Computed values

formula  symmetry  case  functional  remark  295 K ordinary Hall coeff. (low field, − for electrons, + for holes) [×10⁻¹⁰ m³/C]
β1-Cu3Al  Fm-3m  r2SCAN structure  PBEsol + Boltzmann transport with a constant relaxation time  the same calculation in r2SCAN missed its lab check on Hall coefficients for a constant mean free path; the lattice has imaginary phonons at 295 K in one or more functionals  0.234